Computed values

r2SCAN0 run on ZnAlPSe (R3m), +1.6% biaxial strain in the (0001) plane finished: calculated band gap = 3.77 eV